| formula | case | theory | remark | closest approach of the molecule's O to any surface Si atom [Å] | vertical position of the precursor's Mo atom relative to the topmost non-hydrogen atom of the unperturbed layer, positive above [Å] | total Bader charge of the adsorbed molecule [e] |
|---|---|---|---|---|---|---|
| a-SiO2 slab with 4.1 surface OH per nm² | MoO2Br2 adsorbed on a full inhibitor layer of (dimethylamino)trimethylsilane (bound by SiMe3(NMe2) + H* → SiC3H9* + C2H7N; 2.8 per nm²), less one molecule per cell,, surface cell area 1.45 nm² | r2SCAN+rVV10 | one patch of a glass that a learned potential made; the slab has a lower form | 3.19 | 0.1 | 0.00 |